Simulation summary

Formula  Space group  System  Method  Remark  Result  expt.
CuSe2NbO7  Cmcm  -  LDA+U  -  average volume per atom 12.4 Å³/atom  -
Cr2V4O11  C2/m  -  PBE+U  -  magnetization M 0.59 Bohr magnetons per atom  -
Sc3YB2N6  Cm  under biaxial strain of -3% in the (100) plane  LDA  doubtful  directionally averaged hole effective mass (harmonic mean) 1.447 m_e  -
CdI2-type PdTe2  -  under biaxial strain of +1.6% in the (0001) plane  PBE  -  near-Fermi-level density of states (DOS, window half-width ≈ 0.2 eV) 0.478 states/eV per atom; Fermi velocity averaged over the Fermi surface 6.821 10⁵ m/s; strain energy 4.272 meV atom⁻¹; average in-plane stress (tensile positive) 1.672 GPa  -
Hf4C3N  Cmmm  -  PET-OMAD-S (machine-learned potential)  -  E_f -1.31 eV per atom  -
Zr4CN3  Pm-3m  -  PBEsol  -  bulk modulus 262 GPa  -
hcp Li  P6_3/mmc  -  PBE  doubtful  lowest ω_opt(Γ) (< 0 if imaginary) 125.9 cm-1  -
CuPt-type In0.5Ga0.5As  -  -  HSE06  -  calculated direct gap Eg,dir 0.498 eV  In0.5Ga0.5As (alloy, F-43m): band gap = 0.75 eV
Ca2RhO4  Cmce  -  MACE-MPA-0 (machine-learned potential)  -  E_f -2.16 eV per atom  -
K2WOF4  Cmcm  -  PBEsol  -  calculated direct gap Eg,dir 0.736 eV  -
GeSi3  P-4m2  -  PET-MAD-S 1.6 (machine-learned potential)  -  average volume per atom 20.8 Å³/atom  -
ordered Hg0.8Cd0.2Te  Imm2  -  Stillinger-Weber (force field)  -  average volume per atom 33.8 Å³/atom  -
LaNiGa2  Cmmm  +3.6% uniaxial strain along [010], other dimensions held  PBE  -  mean distance to the closest neighbouring atom 2.694 Å; minimum distance from Ga to its nearest neighbors 2.504 Å; maximum first-shell bond length around gallium 2.617 Å  -
ordered In0.5Ga0.5N  P3m1  under biaxial strain of -3% in the (11-20) plane  r²SCAN  -  average volume per atom 13.1 Å³/atom  -
MoAsF  R3m  under uniaxial strain of +2.25% in the [1-100] direction  PBE+D3(BJ)  doubtful  conduction-band effective mass 0.97 m_e  -
6H-SiC  P6_3mc  under biaxial strain of +2.4% in the (11-20) plane  PBE  -  conduction-band effective mass 0.50 m_e  unstrained SiC (6H, P63mc): electron mass = 0.69 m_e